Computed values

| crystal | symmetry | case | theory | E$_{f}$ [eV/atom] | experiment |
|---|---|---|---|---|---|
| Co3 Ge2 Mn1 | P$\bar{3}$m1, No. 164 | - | r2SCAN | -0.19 | - |
| Bi17In7O36 | P1 | no spin | r2SCANh | -1.35 | - |
| brannerite-type zinc metavanadate | - | - | r2SCAN+rVV10 | -2.37 | - |
| Al1 N1 O2 Zn2 | Cmc2$_{1}$, No. 36 | - | HSE06 | -1.58 | - |
| Na2LiNi3O6 | P-1 | - | r2SCAN+U+rVV10 | -1.38 | - |
| calcium peroxide | Pa$\bar{3}$, No. 205 | - | r2SCAN | -2.09 | CaO2 (CaC2 type, I4/mmm): formation enthalpy -157.5 kcal/mol, or -2.277 eV/atom (298 K) |
| hexagonal Laves phase HfAl$_{2}$ | - | - | r2SCAN | -0.52 | - |
| weberite-type Gd$_{3}$NbO$_{7}$ | Cmcm, No. 63 | - | r2SCAN | -3.57 | - |